cubic MgAgCd2 [Fm-3m] | LDA | volume: 18.0 Å³ per atom
rhombohedral LiSbSe2 [R-3m] | PBEsol | energy of formation: -0.64 eV per atom
Na2Te [Fm-3m] | PET-OMat-S (machine-learned potential) | longitudinal speed of sound in a polycrystal: 3.317 km/s | transverse speed of sound in a polycrystal: 1.780 km/s | elastic Debye temperature: 184.7 K
cubic palladium diselenide, +3% biaxial strain in the (001) plane | rVV10 | density: 6.741 g/cm³ | mean distance to the nearest neighbour: 2.503 Å | shortest distance from Se to its first shell of neighbours: 2.460 Å | longest distance from Se to its first shell of neighbours: 2.733 Å | strain normal to the (001) plane: -3.447 % [experiment: unstrained PdSe2 (distorted pyrite-type orthorhombic, Pbca): density 6.77 g/cm³]